r2SCAN+rVV10 predicts that a free-standing HfO2 slab (parent phase: antipolar orthorhombic Pbca, orientation: (100), cation layers: 6) (orientation given for a 10.0 × 5.2 × 5.0 Å bulk cell, top and bottom each with 1 × (O exchanged for 2 Cl) per 26 Å²) (remark: not checked against measurements) has a mean bond length in cation layer 1 (counted from the surface, mean of both faces) of 2.202 Å, a mean bond length in cation layer 2 (counted from the surface, mean of both faces) of 2.133 Å and a mean bond length in cation layer 3 (counted from the surface, mean of both faces) of 2.132 Å.
r2SCAN+rVV10 gives a free-standing Hf0.5Zr0.5O2 slab (parent phase: polar orthorhombic Pca21, orientation: (001), cation layers: 8) (P along c, Hf and Zr ordered on alternate planes, F⁻ adsorption on the positive side and F-for-O substitution on the negative side, 1 of each per 26 Å²) (remark: not checked against measurements) a mean bond length in cation layer 1 (counted from the polarization's positive face) of 2.059 Å, a mean bond length in cation layer 2 (counted from the polarization's positive face) of 2.146 Å, a mean bond length in cation layer 3 (counted from the polarization's positive face) of 2.141 Å, a mean bond length in cation layer 4 (counted from the polarization's positive face) of 2.141 Å, a mean bond length in cation layer 5 (counted from the polarization's positive face) of 2.140 Å and a mean bond length in cation layer 6 (counted from the polarization's positive face) of 2.141 Å.